With r2SCAN+rVV10, we obtain for NbMo2Se4S2 (#160) a magnetization M of 0.00 μB per atom.